First-principles data

Compound; Symmetry; Case; Theory; Result
orthorhombic MgCu₂SiSe₂S₂; Pmn2₁; temperature: 600, bands: hse06, carriers: holes, doping: 19; AMSET without the carriers' screening of phonons (r2SCAN's bands fitted to HSE06's, with spin-orbit coupling); "Seebeck coefficient with 10¹⁹ holes per cm³ at 600 K by AMSET 473 μV/K; peak power factor with holes at 600 K by AMSET 11.6 μW/(cm K²); peak power factor with holes at 600 K by AMSET along the best axis 27.7 μW/(cm K²); ratio of the best axis's peak power factor with holes at 600 K by AMSET to the worst axis's at that doping 9.9; peak figure of merit with holes at 600 K for an assumed lattice 0.53"
chalcopyrite LiInSe2; I-42d; -; time-dependent r2SCAN; main peak of electron energy loss by TDDFT 14.7 eV